DFT results

Task: estimate the rVV10 result for C$_{22}$H$_4$F$_8$O$_2$ in P-1, #2 (under 6 GPa).
Answer: theoretical smallest direct gap 1.594 eV

Task: estimate the evGW0@PBEsol result for C$_{20}$H$_{14}$N$_4$ in P-1, #2 (under 6 GPa).
Answer: theoretical smallest direct gap 3.359 eV

Q: What does rev-vdW-DF2 give for GeI3 in R-3 (-1.5% biaxial strain in the (10-10) plane)?
A: The theoretical smallest direct gap is 1.601 eV.

Task: estimate the LC-ωPBE result for ordered Bi$_2$Se$_{0.25}$S$_{1.25}$Te$_{1.5}$ in Pm, #6 (remark: doubtful: differences from other cells or methods may come from unequal k-meshes, smearings or other settings).
Answer: theoretical smallest direct gap 4.706 eV

Task: estimate the M06 result for TlAlPAs in Cm.
Answer: theoretical smallest direct gap 1.505 eV

Q: What does SCAN give for Li$_2$GeF$_6$ in P321, #150?
A: The theoretical smallest direct gap is 7.401 eV.

Task: estimate the DD-r2SCANH result for PbZrO$_3$ in R-3c, #167.
Answer: theoretical smallest direct gap 4.385 eV and median energy of the optical transitions 7.902 eV

Task: estimate the HSE06+D3(BJ) result for C$_{34}$H$_{42}$N$_6$NiS$_4$ in P-1, #2 (under 0.5 GPa).
Answer: theoretical smallest direct gap 1.344 eV